Simulation summary

When ordered Hf0.5Ti0.5 (space group No. 5) is calculated with DFT (PBEsol), the shortest distance from Ti to another atom is 2.802 Å.